Calculated properties

amorphous InGaZnO4 of low density (5.53 g/cm³), Ga atom (bonded to 4 O; 3.90 Å from the defect) at an O vacancy holding one H (charge -1; as H on metal; the missing O was bonded to 2 In and 1 Zn; nearest metals Zn at 1.7 Å, In at 1.7 Å, In at 2.3 Å, Zn at 3.2 Å and In at 3.3 Å) / LAK on r²SCAN geometries (remark: such values missed their lab check; a learned potential made the glass; metals trap two of the electrons, and in HSE06 such forms are almost never as stable as charge +1) / ⁷¹Ga C_Q -14.4 MHz